amorphous MoO3 with 4.1 OH per nm² (a model of molybdenum's native oxide), reaction C4H9S* + H2O → BuSH + OH* at a full inhibitor layer of butanethiol (bound by BuSH + OH* → C4H9S* + H2O; 4.1 per nm²), 1.46 nm² cell | rev-vdW-DF2//r2SCAN+rVV10 (remark: r2SCAN+rVV10 missed its lab check on layers' densities and losses; one patch of a glass that a learned potential made) | energy of the separated products relative to the separated reactants: 0.27 eV